r2SCAN+D4 gives Li₃Bi(C₆H₄O₃N)₄·4H₂O (P1) a volume of 9.8 Å³/atom. PET-MAD corrected by r2SCAN, by classical dynamics gives Ag₃Nb₄S₈ (P6₃mc) (element: Ag, temperature: 600, vacancies: 0) a log tracer diffusion coefficient of Ag (or its upper limit) at 600 K in the perfect crystal of -4.87 log₁₀ of cm²/s and an activation energy of Ag's diffusion in the perfect crystal, in dynamics under a potential corrected by DFT of 0.16 eV. DFT-HSE06 predicts that double perovskite Ca₂GaTaO₆ has a calculated least direct gap of 6.19 eV and a calculated band gap with spin-orbit coupling of 6.02 eV. DFT-r2SCAN gives the (10-17) surface of CoNi (R-3m) a work function of 4.71 eV. DFT-r2SCAN predicts that the La₂TiVO₆(111) surface (P2₁/c) (remark: on (111), C next to V, H to La and V) has an energy of CH4's fragments side by side in r2SCAN of 0.85 eV. derived from HSE06, and from the study of a defect (r2SCAN, against HSE06's band edges, with one trapped carrier's self-interaction removed) gives Mg at the Sc position (Mg(Sc)) in strontium scandate (Cmcm) a distance of the dopant's acceptor level from the nearer band edge of 1.26 eV. DFT-HSE06 predicts that antiperovskite Sr₃GeO (Pnma) has a calculated least direct gap of 0.73 eV and a calculated band gap with spin-orbit coupling of 0.69 eV. DFT-r2SCAN predicts that CaNd₃Ta₂N₆ (C2/m) has a density of 9.24 g/cm³, an energy above competing phases of 91 meV/atom and a states at Fermi level of 0.29 per eV per atom.